First-principles data

According to r2SCAN+rVV10, a random mixed crystal of AlSbAs (As content 36.4%) [F-43m] has an average volume per atom of 26.7 Å³ per atom.

According to r2SCAN+rVV10, a small electron polaron in ordered Mg0.5Cd0.5Te [Pmn21] (remark: no self-trapped carrier was found) has an energy gain of the trapped state over the delocalized state of 0.00 eV.

According to r²SCAN, the (110) surface plane of ordered BeTe0.5Se0.5 [P-4m2] (top layer half a layer of Be, then TeSe, from the bulk band edges) has a valence band maximum below the vacuum level of 6.07 eV.

At the r²SCAN level, the (100) surface of Ag2Te4O11 [P-1] (ending in O (out of AgTeO4) over half a plane of Ag2Te2, O, O, AgTeO3 (out of AgTeO4) and 3 O) shows an outward shift δz of outer O atoms with respect to mid-slab of -0.48 Å.

At the r2SCAN with HSE06 band edges level, orthorhombic ZnSiN2 shows a p-type limit of E_F − E_V of 1.45 eV and an E_C − E_F at the n-type dopability limit of 0.75 eV.

According to r2SCAN+rVV10 with HSE06 band edges, Ga vacancy in AgMg2GaTe4 [I-42m] (in the growth that favours it most) has a defect formation energy at mid-gap of 2.05 eV.

At the r2SCAN with HSE06 band edges level, Sb at the Te position in Y6TeO12 [R-3] (remark: further charges may be stable) shows a no-phonon line energy for electron trapping by the defect in charge state 0 of 3.67 eV, a d_FC (electron capture, initial charge state 0) of 1.23 eV, a mean phonon energy E_ph for capture of an electron by the 0 charge state of 52 meV, a lower limit of the Huang-Rhys parameter for electron capture at q = 0 of 23.6, a classical barrier for nonradiative electron capture in the 0 charge state of 1.21 eV and a vertical emission energy for radiative electron capture by the 0 state of 2.44 eV.

At the r²SCAN level, the (100) surface plane of barium yttrium copper sulfide (BaYCuS3) [Cmcm] (top layer BaYCuS3, then BaYCuS3, from the bulk band edges) shows an electron affinity χ of 2.71 eV.

At the PBE0 level, Sc on Al's site next to Ti on Al's site in wurtzite AlN [P63mc] shows a (0/+) donor level above the valence band of 3.91 eV and a (-/0) acceptor level above the valence band of 5.17 eV.

At the r2SCAN with HSE06 band edges level, N on O's site in delafossite CuAlO2 [R-3m] (remark: further charges may be stable) shows an unpaired electron count at charge 0 of 1 and an unpaired electron count at charge -1 of 0.00.

At the HSE level, the (001) surface plane of strontium gallium hydride (SrGaH5) [Pnma] (top layer Sr, then 2 H, from the bulk band edges) shows a valence band maximum below the vacuum level of 5.10 eV.

At the r2SCAN+rVV10 level, the (01-18) surface plane of CdGaSbS [R3m] (top layer half a layer of CdS, then GaSb, from the bulk band edges) shows an electron affinity χ of 4.34 eV.

According to r²SCAN, the neutral Sr vacancy in ordered Ba0.5Sr0.5Zn2 [Immm] (Sr-rich conditions) has a ΔE_f of 2.59 eV.

At the r2SCAN+U+rVV10 level, cobalt tin bromide (CoSnBr6) [C2/c] shows a Co-site μ_spin magnitude (incl. SOC) of 2.66 μB.

According to r²SCAN, the (11-20) surface plane of barium zirconium oxide (Ba4ZrO6) [R-3c] (top layer 2 Ba, then 2 O, from the bulk band edges) has an electron affinity χ of 0.02 eV.

According to r2SCAN+rVV10, InSiSe3 [P-31m] has a minimum silicon–selenium bond distance d_min of 2.28 Å, a minimum Si–Si interatomic distance of 2.28 Å and a minimum indium–selenium bond distance d_min of 2.80 Å.